Simulation summary

bixbyite In$_{2}$O$_{3}$ (Ia-3, no. 206), complex formed by an O self-interstitial and In-site Mo, charge 0, spin 1/2, on the In site with 6 O at a mean 2.19 Å, about C1 symmetry, nucleus: In with 6 O at 2.13 to 2.31 Å, 3.31 Å from the atom with the most spin by DD-PBE0 on HSE06 geometries (remark: the isotropic part lacks core polarization) → isotropic ¹¹⁵In hyperfine coupling a 203 MHz, axial ¹¹⁵In hyperfine coupling b (A∥ = a + 2b) 4.82 MHz